formula & system & functional & remark & result \\
\hline
m-hafnium dioxide & Sr–Ti complex (Sr(Hf)–Ti(Hf)), charge -1, spin 1/2, about C1 symmetry, nucleus: O with 1 Ti at 1.86 Å, 1 Hf at 2.12 Å, 1 O at 2.12 Å and 1 Sr at 2.50 Å, 2.12 Å from the atom with the most spin & r²SCAN on HSE06 geometries & this charge is never the stable one; in a test radical the isotropic part was over 25% off the all-electron value & Fermi contact hyperfine coupling a_iso of ¹⁷O -74.6 MHz; anisotropic part b of the ¹⁷O hyperfine interaction (A∥ = a_iso + 2b) -59.4 MHz \\
SiO2 (amorphous, OH coverage 4.1 nm⁻²) & reaction O-H* + O-P(NMe2)2* → (O)2P(NMe2)* + HNMe2 (later ligand exchange; following O-H* + P(NMe2)3 → O-P(NMe2)2* + HNMe2; the grafted P is bonded to one O of the surface), 1.45 nm² supercell & r²SCAN+rVV10 & one patch of a glass that a learned potential made & slab HOMO energy vs. vacuum after reaction (any gas-phase product removed) -6.30 eV; post-reaction slab LUMO (vs. vacuum, any volatile product removed) -1.51 eV; change in outward dipole moment per cell from the pre-reaction to the post-reaction surface (any gaseous product removed) -0.34 e Å \\